Calculated properties

[r²SCAN+U] Ge3Mo2O9 (P-1, no. 2): maximum local magnetic moment = 1.48 μB, magnetisation μ_0M = 0.00 T, FM stabilisation energy against the most favourable competing order = -347 meV per magnetic atom
[r²SCAN+rVV10] Na17CaMg18RhBi17 (Cm) (remark: the magnetic order is undecided): maximum local magnetic moment = 0.07 μB, magnetisation μ_0M = 0.01 T, Fermi-level spin polarization magnitude = 95 %
[hybrid DFT (HSE06)] NbVO4 (Pbcn, no. 60): maximum local magnetic moment = 1.50 μB, magnetisation μ_0M = 0.18 T, FM stabilisation energy against the most favourable competing order = -8 meV per magnetic atom
[DFT (r2SCAN)] Al2Ta3Si2S12 (P-62m) (remark: the magnetic order is undecided): maximum local magnetic moment = 0.32 μB, magnetisation μ_0M = 0.06 T, Fermi-level spin polarization magnitude = 65 %, FM stabilisation energy against the most favourable competing order = 0.0 meV per magnetic atom
[PBE0] NaMn2FeO6 (Pnma, no. 62): maximum local magnetic moment = 3.98 μB, magnetisation μ_0M = 0.12 T, FM stabilisation energy against the most favourable competing order = -46 meV per magnetic atom
[r²SCAN+U] Y11PdW12O48 (Pm) (remark: the magnetic order is undecided): maximum local magnetic moment = 1.24 μB, magnetisation μ_0M = 0.11 T
[DFT (r2SCAN)] Ni2IrPt (R-3m): maximum local magnetic moment = 0.84 μB, magnetisation μ_0M = 0.00 T, Fermi-level spin polarization magnitude = 0.00 %, FM stabilisation energy against the most favourable competing order = -18 meV per magnetic atom
[r²SCAN+rVV10] CaCuF4 (I4/mcm, no. 140): maximum local magnetic moment = 0.77 μB, magnetisation μ_0M = 0.00 T, FM stabilisation energy against the most favourable competing order = -2 meV per magnetic atom
[r²SCAN+U] CrVTeO6 (P42nm, no. 102): maximum local magnetic moment = 2.42 μB, magnetisation μ_0M = 0.00 T, FM stabilisation energy against the most favourable competing order = -28 meV per magnetic atom
[DFT (r2SCAN)] GdZr7O15F (P1) (remark: the magnetic order is undecided): maximum local magnetic moment = 6.84 μB, magnetisation μ_0M = 0.28 T, FM stabilisation energy against the most favourable competing order = 0.0 meV per magnetic atom
[r²SCAN+U] Mg24Zn4CrV3O32 (P4/mmm, no. 123) (remark: the magnetic order is undecided): maximum local magnetic moment = 3.14 μB, magnetisation μ_0M = 0.02 T, FM stabilisation energy against the most favourable competing order = -53 meV per magnetic atom
[r²SCAN+U] SrFeO4 (P21/c, no. 14): maximum local magnetic moment = 1.43 μB, magnetisation μ_0M = 0.00 T, FM stabilisation energy against the most favourable competing order = -2 meV per magnetic atom